DFT results

PdAuSn2 (P-3m1) was studied in HSE06 (remark: doubtful), where its average band velocity magnitude at EF equals 11.97 10⁵ m/s.
barium dioxide (Cmcm) was studied in HSE06, where its theoretical bandgap energy equals 4.2 eV.